CsSnI2Br (Imma), C2/m ordering by SevenNet-0+D3(BJ) (machine-learned potential) => energy relative to the ordered P4/mmm structure 0.862 meV atom⁻¹
TiCrN2 (Imma) by LDA (remark: doubtful: it includes the strain energy of another functional's geometry) => energy relative to the ordered P4/mmm structure -2.456 meV atom⁻¹